First-principles data

crystal, case, method, remark, result
reaction ScCl* + H* → Sc* + HCl* on Al/Sc-terminated Al3Sc(111), -, optB88-vdW//rev-vdW-DF2, this method puts whole depositions too far uphill, reaction energy with each species adsorbed separately 2.88 eV
the reaction CNH2* → CNH* + H* on Hf/N-terminated HfN(100), -, rev-vdW-DF2, not checked against measurements; the program warned about an electronic state, reaction energy with each species adsorbed separately -0.85 eV
"bare Si(100), with buckled dimers (p(2×2))", "reaction SiCl4 → SiCl3* + Cl*, 1.18 nm² cell", HSE06-D3(BJ)//r2SCAN+rVV10, not checked against measurements; the path was followed in a higher electronic state, energy of the adsorbed products relative to the separated reactants -2.62 eV
4H-SiC (11-20) surface with the remaining sites H-covered, "reaction SiH3* → SiH2* + H* (decomposition of an adsorbed fragment; the group's H moves to a surface C atom that is bonded to its site) at two bonded surface atoms (Si-SiH3 and bare C), 1.07 nm² cell", ωB97M-V//r2SCAN+rVV10 with a CCSD(T) cluster correction, not checked against measurements, reaction energy (negative = exothermic) -0.66 eV